Computed values

| Compound | Symmetry | Method | Result |
|---|---|---|---|
| NbRe2Se2Te4 | P3m1 | HSE06 | calculated electronic band gap 0.0 eV |
| alpha-tantalum hemicarbide | - | AM05 | single-crystal elastic constant C13 153.7 GPa; single-crystal elastic constant C33 530.5 GPa; single-crystal elastic constant C44 140.0 GPa; Poisson's ratio ν$_H$ in the Hill approximation 0.269; longitudinal sound velocity v$_l$ (polycrystalline) 5.625 km/s; transverse sound velocity v$_t$ of the polycrystalline aggregate 3.161 km/s |